DFT results

The fluorine-vacancy pair (F_{O}–v_{O}) in monoclinic HfO₂ (in its lowest form at each charge) was studied in r2SCAN meta-GGA (remark: the pair may not be bound; not checked against measurements), where its ΔV_rel (q = +2, EF = EV) equals -1.9 Å3 and its relaxation volume in charge state +2 with the Fermi level at the conduction band minimum equals -0.1 Å3. Cu on Ga's site next to interstitial H in zinc-blende GaAs in F-43m (in its lowest form at each charge) was studied in DD-r2SCAN, where its relaxation volume of the defect with charge 0 equals 5.5 Å3, its biaxial strain coefficient of the defect formation energy ((001) plane, tensile positive), lowest value over all orientations, charge state 0 equals -60 meV/%, its upper bound over defect orientations of the formation energy change per unit tensile biaxial strain in the (001) plane, defect charge 0 equals -14 meV/%, its minimum ∂E_form/∂ε over orientations, uniaxial tension along [110] with lateral relaxation, charge state 0 equals -40 meV/% and its highest slope of formation energy vs. tensile strain among defect orientations, uniaxial stress along [110], charge 0 equals 18 meV/%. A substitutional yttrium impurity at the zirconium site in ZrSiO₄ in I4₁/amd (in its lowest form at each charge) was studied in HSE06 hybrid DFT (remark: not checked against measurements), where its ΔV_rel (q = -1, EF = EV) equals 8.6 Å3, its relaxation volume in charge state -1 with the Fermi level at the conduction band minimum equals 4.2 Å3, its biaxial strain coefficient of the formation energy ((001) plane, tensile strain positive) in charge state -1, Fermi energy at the valence-band maximum equals -154 meV/% and its dE^f/dε under [100] uniaxial tension, charge state -1, EF = EV equals -74 meV/%. Within HSE06 hybrid DFT, an iron interstitial defect in 4H-SiC in P6₃mc (in its lowest form at each charge) (remark: not checked against measurements) is found to have a ΔV_rel (q = +2, EF = EV) of 4.9 Å3, a relaxation volume in charge state +2 with the Fermi level at the conduction band minimum of 5.7 Å3, a biaxial strain coefficient of the formation energy ((001) plane, tensile strain positive) in charge state +2, Fermi energy at the valence-band maximum of -239 meV/% and a dE^f/dε under [100] uniaxial tension, charge state +2, EF = EV of -95 meV/%. Carbon on a lattice site in Si (in its lowest form at each charge) was studied in r2SCAN meta-GGA, where its relaxation volume of the defect with charge 0 equals -25.1 Å3, its slope of the defect formation energy versus biaxial strain in the (001) plane (tensile positive) for charge state 0 equals 192 meV/% and its dE_f/dε (uniaxial stress ∥ [110], tensile ε > 0, q = 0) equals 90 meV/%. Within r2SCAN meta-GGA, Al on Zn's site next to Li on Zn's site in InGaZnO4 in P2/m (with its cations ordered, in its lowest form at each charge) (remark: not checked against measurements) is found to have a relaxation volume of the defect with charge 0 of -7.9 Å3, a slope of the defect formation energy versus biaxial strain in the (001) plane (tensile positive) for charge state 0 of 64 meV/% and a dE_f/dε (uniaxial stress ∥ [100], tensile ε > 0, q = 0) of 25 meV/%. Within RPBE, molybdenum on a lattice site in Ni (remark: this method missed its lab check) is found to have a relaxation volume of 4.3 Å3, a biaxial strain coefficient of the formation energy, (111) plane, tensile strain positive of -69 meV/% and a formation energy change per unit tensile strain under [100] uniaxial stress of -14 meV/%. Within r2SCAN meta-GGA, the arsenic-fluorine pair (As_{N}–F_{N}) in GaN (in its lowest form at each charge) (remark: not checked against measurements) is found to have a relaxation volume of the defect with charge 0 of 22.4 Å3, a slope of the defect formation energy versus biaxial strain in the (001) plane (tensile positive) for charge state 0 of -345 meV/%, a minimum ∂E_form/∂ε over orientations, uniaxial tension along [100] with lateral relaxation, charge state 0 of -188 meV/% and a highest slope of formation energy vs. tensile strain among defect orientations, uniaxial stress along [100], charge 0 of -10 meV/%.